DFT (r2SCAN) gives Ga₂AlGe₃As₃O₁₈ [P312] a density ρ of 5.92 g/cm^3, an energy relative to competing phases of 61 meV atom⁻¹ and a cohesion energy of 4.75 eV atom⁻¹.